Simulation summary

## vitreous Hf2Si2O5N2, reaction Si-N + NH3 → Si-NH2 + H-N of one molecule with one Si-N bond, at one 1.7 Å bond picked as typical, with the attacked Si bonded to 2 O and 2 N, and the leaving N to 3 Si at angles of 122° and 123° to the bond
r2SCAN+rVV10 results
remark: a learned potential made the glass; rough, as the saddle's unstable mode wasn't resolved; the attacked bond doesn't fully break; a higher saddle may lie on the way
zero-point correction to E_TS, with the free gas and the empty glass as reference: 0.02 eV

## amorphous hydrogenated silicon carbonitride (a-SiCN:H) containing 39 at.% hydrogen (Si36N22C28H54 model), reaction Si-C + HBr → Si-Br + H-C of one molecule with one Si-C bond, at one 1.87 Å bond picked as typical, with the attacked Si bonded to 1 N and 3 C, and the leaving C to 2 H and 2 Si at angles of 105°, 113° and 117° to the bond
r2SCAN+rVV10 results
remark: the glass is a bond-switching model; other bonds change too; the highest of 2 saddles
zero-point correction to E_TS, with the free gas and the empty glass as reference: 0.11 eV

## vitreous HfO2, reaction Hf-O + CH3OH → Hf-OCH3 + H-O of one molecule with one Hf-O bond, at one 2.4 Å bond picked for a low transition state, with the attacked Hf bonded to 6 O, and the leaving O to 4 Hf at angles of 88°, 122° and 132° to the bond
r2SCAN+rVV10 results
remark: a learned potential made the glass; other bonds change too; the attacked bond doesn't fully break
zero-point correction to E_TS, with the free gas and the empty glass as reference: 0.02 eV
ZPE correction to the reaction energy (from the gas-phase molecule and pristine glass): 0.13 eV

## hydroxylated wurtzite ZnO(0001), with 5.6 bridging OH per nm², reaction O-H* + GaMe3 → O-GaMe2* + CH4 (first ligand exchange), 1.08 nm² cell
r2SCAN+rVV10 results
remark: the polar slab has an unscreened field
ΔZPE of the transition state relative to the separated reactants: -0.05 eV
difference in zero-point energy between the separated products and the separated reactants (products minus reactants): 0.01 eV

## H/Si(100)-(2×1) at one H per dimer atom, reaction Si-H* + MoCp2H2 → Si-MoH2(C5H5)* + CpH (MoCp2H2 = bis(cyclopentadienyl)dihydridomolybdenum), 1.18 nm² cell
r2SCAN+rVV10 results
ZPE(TS) − ZPE(separated reactants): -0.04 eV

## Si32P4O74 model of phosphosilicate glass with one phosphorus atom per eight silicon atoms, reaction Si-O + HBr → Si-Br + H-O of one molecule with one Si-O bond, at one 1.63 Å bond picked for a low product, with the attacked Si bonded to 4 O, and the leaving O to 2 Si at an angle of 137° to the bond
r2SCAN+rVV10 results
remark: the glass is a bond-switching model; rough, as the saddle's unstable mode wasn't resolved
zero-point correction to E_TS, with the free gas and the empty glass as reference: 0.11 eV

## amorphous SiBCN with 8% H (modelled as Si28B24N54C8H10), reaction B-N + NH3 → B-NH2 + H-N of one molecule with one B-N bond, at one 1.46 Å bond picked for a low transition state, with the attacked B bonded to 1 N and 2 C, and the leaving N to 1 B and 2 Si at angles of 98° and 130° to the bond
r2SCAN+rVV10 results
remark: the glass is a bond-switching model; this glass's gap and easiest reactions may be those of defects; the attacked bond doesn't fully break
zero-point correction to E_TS, with the free gas and the empty glass as reference: 0.03 eV
ZPE correction to the reaction energy (from the gas-phase molecule and pristine glass): 0.15 eV

## Si52N56H16 model of Si-rich a-SiN:H with 13% hydrogen content, reaction Si-Si + HF → Si-F + H-Si of one molecule with one Si-Si bond, at one 2.56 Å bond picked for a low transition state, with the attacked Si bonded to 1 H, 2 N and 1 Si, and the leaving Si to 1 N and 3 Si at angles of 89°, 118° and 126° to the bond
r2SCAN+rVV10 results
remark: the glass is a bond-switching model; other bonds change too; the highest of 4 saddles; a higher saddle may lie on the way
zero-point correction to E_TS, with the free gas and the empty glass as reference: -0.06 eV

## otherwise H-covered 4H-SiC(0001), reaction NH3(g) → NH2* + H* (dissociative adsorption) at two neighbouring top atoms (bare Si and bare Si), 0.98 nm² cell
r2SCAN+rVV10 results
remark: its electronic state is in doubt
ΔZPE of the transition state relative to the separated reactants: 0.00 eV
ZPE correction to the adsorption energy of the unreacted adsorbed state: 0.13 eV
ΔZPE of reaction (separated reactants → product): 0.03 eV

## vitreous Si3N4, reaction Si-N + H2 → Si-H + H-N of one molecule with one Si-N bond, at one 1.66 Å bond picked for a low transition state and for a low product, with the attacked Si bonded to 4 N, and the leaving N to 2 Si at an angle of 113° to the bond
r2SCAN+rVV10 results
remark: a learned potential made the glass; the attacked bond doesn't fully break
zero-point correction to E_TS, with the free gas and the empty glass as reference: 0.14 eV
ZPE correction to the reaction energy (from the gas-phase molecule and pristine glass): 0.26 eV

## Si28B6P4O75 model of BPSG with three B and two P for every 14 Si, reaction B-O + HCl → B-Cl + H-O of one molecule with one B-O bond, at one 1.37 Å bond picked for a low transition state, with the attacked B bonded to 3 O, and the leaving O to 1 B and 1 Si at an angle of 127° to the bond
r2SCAN+rVV10 results
remark: the glass is a bond-switching model; the attacked bond doesn't fully break
zero-point correction to E_TS, with the free gas and the empty glass as reference: 0.01 eV
ZPE correction to the reaction energy (from the gas-phase molecule and pristine glass): 0.13 eV

## amorphous HfSiO4, reaction Hf-O + NH3 → Hf-NH2 + H-O of one molecule with one Hf-O bond, at one 1.97 Å bond picked for a low transition state and for a low product, with the attacked Hf bonded to 6 O, and the leaving O to 2 Hf at an angle of 107° to the bond
r2SCAN+rVV10 results
remark: a learned potential made the glass; other bonds change too; the attacked bond doesn't fully break
zero-point correction to E_TS, with the free gas and the empty glass as reference: -0.01 eV
ZPE correction to the reaction energy (from the gas-phase molecule and pristine glass): 0.09 eV

## adsorbate-free α-Al2O3(0001) surface, reaction CCTBA → CO* + C11H10Co2O5* (dissociative adsorption), 1.37 nm² cell
r2SCAN+rVV10 results
ΔZPE of the transition state relative to the separated reactants: -0.06 eV
ΔZPE of reaction (separated reactants → product): -0.05 eV

## GaN(0001)-(2×2):H with N adatoms, reaction Ga(CH3)3(g) + H* → Ga(CH3)2* + CH4(g) (exchange with a surface group; the molecule's C atom bonds to the surface group's H atom, and the rest of the molecule stays on the surface) at a surface N adatom, 1.05 nm² cell
r2SCAN+rVV10 results
ΔZPE of the transition state relative to the separated reactants: -0.08 eV
difference in zero-point energy between the separated products and the separated reactants (products minus reactants): 0.00 eV

## clean TiN(100), reaction SiMe2(NMe2)2 → SiMe2(NMe2)* + NMe2* (dissociative adsorption), 1.16 nm² cell
r2SCAN+rVV10 results
remark: crowded by its periodic images
ΔZPE of the transition state relative to the separated reactants: -0.05 eV

## amorphous La2Si2O7, reaction Si-O + H2O → Si-OH + H-O of one molecule with one Si-O bond, at one 1.6 Å bond picked as typical, with the attacked Si bonded to 4 O, and the leaving O to 1 Si and 2 La at angles of 124° and 134° to the bond
r2SCAN+rVV10 results
remark: a learned potential made the glass; other bonds change too; the highest of 3 saddles; rough, as the saddle's unstable mode wasn't resolved; a higher saddle may lie on the way
zero-point correction to E_TS, with the free gas and the empty glass as reference: 0.10 eV

## amorphous Sc2O3, reaction Sc-O + H2O → Sc-OH + H-O of one molecule with one Sc-O bond, at one 2.14 Å bond picked as typical, with the attacked Sc bonded to 6 O, and the leaving O to 4 Sc at angles of 97°, 98° and 118° to the bond
r2SCAN+rVV10 results
remark: a learned potential made the glass; other bonds change too; rough, as the saddle's unstable mode wasn't resolved; the attacked bond doesn't fully break
zero-point correction to E_TS, with the free gas and the empty glass as reference: 0.05 eV

## vitreous Si4O5N2, reaction Si-O + HF → Si-F + H-O of one molecule with one Si-O bond, at one 1.65 Å bond picked for a low product, with the attacked Si bonded to 2 O and 2 N, and the leaving O to 2 Si at an angle of 91° to the bond
r2SCAN+rVV10 results
remark: a learned potential made the glass; the attacked bond doesn't fully break
zero-point correction to E_TS, with the free gas and the empty glass as reference: 0.04 eV
ZPE correction to the reaction energy (from the gas-phase molecule and pristine glass): 0.12 eV

## vitreous Al2SiO5, reaction Al-O + HF → Al-F + H-O of one molecule with one Al-O bond, at one 1.72 Å bond picked for a low transition state, with the attacked Al bonded to 4 O, and the leaving O to 1 Si and 1 Al at an angle of 121° to the bond
r2SCAN+rVV10 results
remark: a learned potential made the glass; the attacked bond doesn't fully break
zero-point correction to E_TS, with the free gas and the empty glass as reference: 0.01 eV

## methylated a-SiO2 (SiOCH model) with 2.8 Si-CH3 and 1.4 OH per nm², reaction O-H* + Mo(MeCp)(CO)2(NO) → O-Mo(CO)2(NO)* + MeCpH (Mo(MeCp)(CO)2(NO) = dicarbonyl(methylcyclopentadienyl)(nitrosyl)molybdenum), 1.45 nm² cell
r2SCAN+rVV10 results
remark: one patch of a glass that a learned potential made; the slab may have a lower form
ZPE(TS) − ZPE(separated reactants): -0.10 eV

## vitreous Si2N2O, reaction Si-N + H2O → Si-OH + H-N of one molecule with one Si-N bond, at one 1.88 Å bond picked for a low transition state, with the attacked Si bonded to 4 N, and the leaving N to 3 Si at angles of 89° and 156° to the bond
r2SCAN+rVV10 results
remark: a learned potential made the glass; other bonds change too; rough, as the saddle's unstable mode wasn't resolved
zero-point correction to E_TS, with the free gas and the empty glass as reference: 0.09 eV

## amorphous Nb2O5, reaction Nb-O + H2O → Nb-OH + H-O of one molecule with one Nb-O bond, at one 1.86 Å bond picked for a low transition state and for a low product, with the attacked Nb bonded to 5 O, and the leaving O to 2 Nb at an angle of 110° to the bond
r2SCAN+rVV10 results
remark: a learned potential made the glass; other bonds change too; the attacked bond doesn't fully break; counted from a lower form of the glass
zero-point correction to E_TS, with the free gas and the empty glass as reference: -0.02 eV
ZPE correction to the reaction energy (from the gas-phase molecule and pristine glass): 0.10 eV

## amorphous SiOCN with 11 at.% H (Si40O40N18C10H14 model), reaction Si-O + H2 → Si-H + H-O of one molecule with one Si-O bond, at one 1.67 Å bond picked for a low transition state, with the attacked Si bonded to 3 O and 1 C, and the leaving O to 2 Si at an angle of 158° to the bond
r2SCAN+rVV10 results
remark: the glass is a bond-switching model; other bonds change too; the highest of 2 saddles; rough, as the saddle's unstable mode wasn't resolved
zero-point correction to E_TS, with the free gas and the empty glass as reference: 0.23 eV

## bare Cu(111), reaction C4H4N* + H2O → pyrrole + OH* at a full inhibitor layer of pyrrole (bound by pyrrole → C4H4N* + ½ H2; 4.0 per nm²), 1.48 nm² cell
r2SCAN+rVV10 results
ZPE(TS) − ZPE(separated reactants): 0.00 eV

## native copper oxide modeled as Cu2O(100) with 5.6 bridging OH nm⁻², reaction C4H12NOSi* + H2 → C4H13NOSi + H* at a full inhibitor layer of bis(dimethylamino)dimethylsilane (bound by SiMe2(NMe2)2 + H* → SiC4H12N* + C2H7N; 1.4 per nm²), 1.43 nm² cell
r2SCAN+rVV10 results
ZPE(TS) − ZPE(separated reactants): 0.10 eV

## clean Si(001)-2×1, reaction AsH3(g) → AsH2* + H* (dissociative adsorption; AsH2 goes to the Ga atom and H to the Si atom) at the two atoms of one dimer (bare Si and bare Ga), 2.36 nm² cell
r2SCAN+rVV10 results
ΔZPE of the transition state relative to the separated reactants: -0.06 eV
ΔZPE of reaction (separated reactants → product): 0.04 eV

## clean Si(001)-2×1 with a single P atom immediately beneath the site, reaction AsH3(g) → AsH2* + H* (dissociative adsorption) at the two atoms of one dimer (bare Si and bare Si), 2.36 nm² cell
r2SCAN+rVV10 results
ΔZPE of the transition state relative to the separated reactants: 0.00 eV
ΔZPE of reaction (separated reactants → product): 0.07 eV

## amorphous silicon oxycarbide with 9% C and no H (modelled as Si42C10O64), reaction Si-O + HF → Si-F + H-O of one molecule with one Si-O bond, at one 1.63 Å bond picked as typical, with the attacked Si bonded to 4 O, and the leaving O to 2 Si at an angle of 134° to the bond
r2SCAN+rVV10 results
remark: the glass is a bond-switching model; the attacked bond doesn't fully break
zero-point correction to E_TS, with the free gas and the empty glass as reference: 0.02 eV
ZPE correction to the reaction energy (from the gas-phase molecule and pristine glass): 0.12 eV

## hydrogenated amorphous silicon carbide (SiC:H) with 42% H (modelled as Si40C44H60), reaction Si-Si + HF → Si-F + H-Si of one molecule with one Si-Si bond, at one 2.47 Å bond picked for a low transition state, with the attacked Si bonded to 3 C and 1 Si, and the leaving Si to 3 C and 1 Si at angles of 101°, 110° and 119° to the bond
r2SCAN+rVV10 results
remark: the glass is a bond-switching model; other bonds change too
zero-point correction to E_TS, with the free gas and the empty glass as reference: -0.06 eV

## amorphous Ta2O5 surface bearing 4.7 OH groups per nm², reaction C6H6N* + H2 → aniline + H* at a full inhibitor layer of aniline (bound by aniline + OH* → C6H6N* + H2O; 3.9 per nm²), 1.27 nm² cell
r2SCAN+rVV10 results
remark: one patch of a glass that a learned potential made; the slab has a lower form
ZPE(TS) − ZPE(separated reactants): 0.13 eV

## a-SiO2 with OH:Si = 1:6 (Si36O75H6 cell), reaction Si-O + HCl → Si-Cl + H-O of one molecule with one Si-O bond, at one 1.59 Å bond picked as typical, with the attacked Si bonded to 4 O, and the leaving O to 2 Si at an angle of 172° to the bond
r2SCAN+rVV10 results
remark: the glass is a bond-switching model; the attacked bond doesn't fully break
zero-point correction to E_TS, with the free gas and the empty glass as reference: 0.13 eV
ZPE correction to the reaction energy (from the gas-phase molecule and pristine glass): 0.15 eV

## amorphous organosilicate dielectric (SiCOH) containing one -CH3 group per silicon atom (simulated as Si22C22O33H66), reaction Si-O + NH3 → Si-NH2 + H-O of one molecule with one Si-O bond, at one 1.63 Å bond picked for a low transition state, with the attacked Si bonded to 3 O and 1 C, and the leaving O to 2 Si at an angle of 140° to the bond
r2SCAN+rVV10 results
remark: the glass is a bond-switching model; rough, as the saddle's unstable mode wasn't resolved
zero-point correction to E_TS, with the free gas and the empty glass as reference: 0.11 eV